DFT results

C3NH5Br (space group P-1), two-dimensional structure, 2-layer by r²SCAN+D3(BJ) → cleavage energy 0.32 J/m²
Hf4SnS10 (space group C2/m), sheet, 2 layers by r²SCAN+D3(BJ) → cleavage energy 0.33 J/m²